Gd:Hf0.5Zr0.5O2 in the antipolar Pbca phase, 6.25 cation% Gd, with compensating V_O on 1.56% of O sites, stress-free, Hf15Zr15Gd2O63 SQS supercell, one configuration by r2SCAN+rVV10 -> volume per cation site 33.71 Å³
polar Pca2₁ phase of Hf0.5Zr0.5O2 with 3.12 cat.% Mg and compensating vacancies on 1.56% of O sites, (001) film, +2% biaxial strain, Zr16Hf15MgO63 SQS cell, homogeneous polarization switching via the tetragonal phase by r2SCAN+rVV10 (remark: the tetragonal structure is no minimum here, so the path may pass by others) -> volume per cation site (at the transition state) 34.48 Å³, computed band gap (at the transition state) 4.40 eV
polar Pca2₁ phase of ZrO2 with 6.25 cat.% Sc and compensating vacancies on 1.56% of O sites, film orientation (111), biaxial strain -2%, one Zr30Sc2O63 SQS, switching path: uniform, polar ↔ spacer layer swap by r2SCAN+rVV10 -> volume per cation site (at the transition state) 33.32 Å³, computed band gap (at the transition state) 4.13 eV
Pca21-phase ZrO2 doped with 6.25% Y and 3.12% Si (cation-site basis) and containing 1.56% compensating O vacancies (O-site basis), σ = 0, Zr29Y2SiO63 SQS (one configuration), homogeneous P reversal through P4_2/nmc by r2SCAN+rVV10 -> volume per cation site (at the transition state) 34.13 Å³, computed band gap (at the transition state) 4.00 eV
Y-doped monoclinic Hf0.5Zr0.5O2 (P21/c) with Y on 6.25% of cation sites and charge-compensating vacancies on 1.56% of O sites, lattice-matched to the polar phase's (001) plane under -3% biaxial strain, own minimum-energy orientation, cation disorder from a single Hf15Zr15Y2O63 SQS by r2SCAN+rVV10 -> volume per cation site 33.68 Å³, mean in-plane stress (positive if tensile) -14.5 GPa
neodymium-doped GaN, hexagonal BN-like polymorph with planarity enforced, 33.3% cation-site doping, stress-free, Ga32Nd16N48 SQS supercell, one configuration by r2SCAN+rVV10 -> volume per cation site 28.34 Å³, c/a ratio 1.443
wurtzite AlN containing 25 at.% scandium relative to total cations, (0001) film, +2% biaxial strain, one Al36Sc12N48 SQS, lowest-barrier unconstrained switching path found, 48 f.u. by r2SCAN+rVV10 -> volume per cation site (at the transition state) 22.78 Å³, c/a ratio (at the transition state) 1.484, computed band gap (at the transition state) 3.00 eV
zinc blende AlN with O on 12.5% of the anion sites and compensating vacancies on 4.17% of the cation sites, stress-free, Al46N42O6 cell by r2SCAN+rVV10 -> volume per cation site 20.68 Å³